First-principles data

Compound & Case & Functional & Remark & E_A (Arrhenius) for volatile product desorption at 250 °C [eV] & log10 k_des (k_des in s⁻¹) for the gaseous product at 250 °C \\
\hline
amorphous SiO2 surface bearing 4.1 OH groups per nm² & reaction O-H* + Si2Cl6 → O-Si(SiCl3)Cl2* + HCl, cell footprint 1.45 nm², gas pressure set to 10 Pa & transition-state theory on optB88-vdW//r2SCAN+rVV10 & not checked against measurements; one patch of a glass that a learned potential made; the slab has a lower form & 0.33 & 11.9 \\
non-crystalline Si3N4 with 4.3 surface NH2 and 4.3 surface NH per square nanometer & reaction N-H* + MoCp2H2 → N-MoH2(C5H5)* + CpH (MoCp2H2 = bis(cyclopentadienyl)dihydridomolybdenum), cell footprint 1.16 nm², gas pressure set to 10 Pa & transition-state theory on optB88-vdW//r2SCAN+rVV10 & not checked against measurements; its edge-sharing tetrahedra may be unusually reactive; one patch of a glass that a learned potential made; the slab has a lower form & 1.09 & 8.3 \\